DFT results

Ga₂Ag₃Sc₂ (space group Cmmm) / GGA-PBEsol / frequency of the lowest Γ-point optical mode (negative values denote imaginary frequencies): 60.85 cm-1
HgBeS₂ (space group Pmn2₁) / PET-OMat-S (machine-learned potential) / frequency of the lowest Γ-point optical mode (negative values denote imaginary frequencies): 29.47 cm-1
RaAg2SnS4 (space group I222) / PET-MAD-S 1.6 (machine-learned potential) / frequency of the lowest Γ-point optical mode (negative values denote imaginary frequencies): 37.93 cm-1
Al₅Cu₂Co₂Ir (space group C2/m) / SevenNet-0 (machine-learned potential) / frequency of the lowest Γ-point optical mode (negative values denote imaginary frequencies): 30.92 cm-1
Hf2Zr2NbN5 (space group I4mm) / GGA-PBEsol / frequency of the lowest Γ-point optical mode (negative values denote imaginary frequencies): 87.73 cm-1
Cu₇Ag (space group I4/mmm) / GGA-PBEsol / frequency of the lowest Γ-point optical mode (negative values denote imaginary frequencies): 111.1 cm-1
GeSSe (space group Pmm2) / optB88-vdW (remark: doubtful: it relaxed to a cell whose proportions differ from the given one's by over 8%) / frequency of the lowest Γ-point optical mode (negative values denote imaginary frequencies): 73.62 cm-1
copper indium sulfide (space group Pnma) / PET-OMAD-S (machine-learned potential) / frequency of the lowest Γ-point optical mode (negative values denote imaginary frequencies): 17.93 cm-1
In₂AuNiPd (space group P3m1) / MACE-MPA-0 (machine-learned potential) / frequency of the lowest Γ-point optical mode (negative values denote imaginary frequencies): 64.22 cm-1
YLa₅Sb₆ (space group C2/m) / PET-OMAD-S (machine-learned potential) / frequency of the lowest Γ-point optical mode (negative values denote imaginary frequencies): 28.84 cm-1
NbLaSi₃ (space group P6₃/mmc) / PET-MAD-S 1.6 (machine-learned potential) / frequency of the lowest Γ-point optical mode (negative values denote imaginary frequencies): 89.71 cm-1
Zr4GaSi (space group P4/mcc) / GGA-PBEsol / frequency of the lowest Γ-point optical mode (negative values denote imaginary frequencies): 113.1 cm-1